First-principles data

According to GGA-PBEsol, tetragonal Mo3Cu2Al intermetallic (P4/mmm, tetragonal) has a resistivity–mean free path product in the basal plane of 7.670 10⁻¹⁶ Ω m², a c-axis resistivity scaling figure of merit (ρ0λ) of 31.01 10⁻¹⁶ Ω m², a ν_VRH of 0.374, a polycrystalline longitudinal elastic wave velocity vl of 5.728 km/s, a transverse elastic wave velocity in the polycrystal of 2.573 km/s and a Debye characteristic temperature from elastic data of 359.7 K. According to DFT-LDA, orthorhombic ordered Zr1.5Ti1.5Te2 (Amm2, orthorhombic) (remark: doubtful: it includes the strain energy of another functional's geometry) has a formation energy referenced to the I4/mmm phases of Zr3Te2 and Ti3Te2 of 39.18 meV per atom. At the B3LYP level, Pb2HfTiO6 (R3) shows a theoretical minimum direct band gap of 4.318 eV. According to GGA-PBEsol, tetragonal copper mercury gallium sulfide (CuHg2GaS4) (I-42m, tetragonal) has a formation energy of -0.39 eV per atom. According to GGA-PBEsol, monoclinic lead cadmium zinc selenide (PbCd2ZnSe4) (Pm, monoclinic) (biaxial ε∥ = +2.4%, (001) plane) has a cell volume per atom of 28.5 A^3/atom. At the r²SCAN level, orthorhombic zirconium niobium nickel silicide (ZrNbNiSi3) (Amm2, orthorhombic) shows a theoretical bandgap of 0.00 eV. At the r2SCAN+D3(BJ) level, monoclinic yttrium scandium sulfide (Y3ScS6) (Cm, monoclinic) shows a cell volume per atom of 24.2 A^3/atom. At the PET-OMAD-S (machine-learned potential) level, tetragonal NbWGe2Si2 (P4mm, tetragonal) shows a bulk modulus B of 172 GPa.